DFT results

Within DFT (r2SCAN), the (010) facet of Cd2 Hg1 Te3 in #9 is found to have an IP of 5.4 eV.
Within DFT (r2SCAN), the (210) surface of Cd2SiO4 in Pnma is found to have an IP of 6.6 eV.
Within DFT (r2SCAN), the (110) facet of Ag2 Ge1 O3 in #36 is found to have an IP of 6.6 eV.
The (10-10) facet of wurtzite CdS was studied in r2SCAN+rVV10, where its IP equals 6.2 eV. In the lab, CdS (P63mc) shows an ionisation energy of 7.21 eV.
Within r2SCAN+U+rVV10, the (100) surface of CaCu3Fe2Sb2O12 in Pn-3 is found to have an IP of 5.0 eV.
The (010) facet of Al1 In1 S2 Se1 in #36 was studied in DFT (r2SCAN), where its IP equals 6.9 eV.
Within DFT (r2SCAN), the (001) surface of Ca2(O2)F2 in C2/m is found to have an IP of 5.5 eV.
The (201) surface of Ra4OF6 in P42/nmc was studied in DFT (r2SCAN), where its IP equals 3.9 eV.